DFT results

Experiment gives W on CdTe a Schottky barrier for holes of 1.05 eV. When W/CdTe (001) is calculated with r2SCAN with HSE06 band edges (remark: this method failed a lab check: a barrier's change between two contacts on one III–V crystal; this method failed a lab check: a barrier's change between two nitrides or other such compounds on Si or Ge), the E_c − E_F at the interface is 0.70 eV and the E_F − E_v at the interface is 0.54 eV.

When hexagonal Nd (0001) deposited on orthorhombic YCuS2 (100) is calculated with r2SCAN+rVV10 with HSE06 band edges (remark: this method failed a lab check: a barrier's change between two metals on one substrate; 4f levels left out), the E_c − E_F at the interface is 0.41 eV and the E_F − E_v at the interface is 2.24 eV.

We ran r2SCAN with HSE06 band edges on CoSi2 on CdTe(110) (remark: this method failed a lab check: a barrier's change between two contacts on one III–V crystal; this method failed a lab check: a barrier's change between two nitrides or other such compounds on Si or Ge) and found that its E_c − E_F at the interface is 0.22 eV and its E_F − E_v at the interface is 1.02 eV.

When tetragonal V3S (100) deposited on cubic AlSb (110) is calculated with r2SCAN+rVV10 with HSE06 band edges (remark: this method failed a lab check: a barrier's change between two metals on one substrate), the E_c − E_F at the interface is 0.76 eV and the E_F − E_v at the interface is 0.79 eV.

We ran r2SCAN with HSE06 band edges on TaB on AlN(0001) (remark: this method failed its lab check) and found that its E_c − E_F at the interface is 2.57 eV and its E_F − E_v at the interface is 3.04 eV.

When Ti3Cu4/AlAs (001) is calculated with r2SCAN with HSE06 band edges (remark: this method failed its lab check), the E_c − E_F at the interface is 0.85 eV and the E_F − E_v at the interface is 1.14 eV.

When Ga substituting for In at the TiN(001)/InP(001) interface (1.43·10¹⁴ at./cm²) is calculated with r²SCAN (remark: the Fermi level reaches a band edge; an idealized interface; this method failed its lab check on Si and Ge), the electron SBH is 0.05 eV and the SBH for holes is 0.98 eV.

We ran r2SCAN with HSE06 band edges on Pt/Ga2AsSb (110) (remark: this method failed a lab check: a barrier's change between two contacts on one III–V crystal; this method failed a lab check: a barrier's change between two nitrides or other such compounds on Si or Ge) and found that its E_c − E_F at the interface is 0.16 eV and its E_F − E_v at the interface is 0.25 eV.

When amorphous Si0.6Mg0.4O1.6 on 4H-SiC is calculated with r2SCAN with hybrid band edges (remark: a learned potential made the glass; this method failed a lab check: barrier for electrons), the conduction-edge offset (insulator relative to the semiconductor) is 2.075 eV.

We ran r2SCAN with HSE06 band edges on Ag3In/4H-SiC (0001) (remark: this method failed its lab check) and found that its E_c − E_F at the interface is 1.54 eV and its E_F − E_v at the interface is 1.60 eV.

When Sn (100)/CaF2 (111) is calculated with r2SCAN+rVV10 with HSE06 band edges, the E_c − E_F at the interface is 3.87 eV.

When lanthanum substitution for titanium at the TiSi(111)/Si(001) interface (1.12·10¹⁴ at./cm²) is calculated with r²SCAN (remark: an idealized interface; this method failed its lab check), the electron SBH is 0.36 eV and the SBH for holes is 0.42 eV.